Simulation summary

HSE06 gives the (101) surface of AgCu5Zn4 in P4/mmm (5.7 Å film) a calculated band gap of 0.0 eV.